Simulation summary

Compound & System & Functional & Remark & ⁶⁷Zn NQCC (C_Q) [MHz] \\
\hline
a-InGaZnO$_{4}$ (cooling rate 270 K/ps) & Zn atom (bonded to 3 O; 2.30 Å from the defect) at interstitial H (charge +1; as a hydroxyl; nearest metals Zn at 2.3 Å, Zn at 2.4 Å, Ga at 2.5 Å, Ga at 2.8 Å and In at 3.2 Å) & LAK on r2SCAN geometries & such values missed their lab check; a learned potential made the glass & 55.2 \\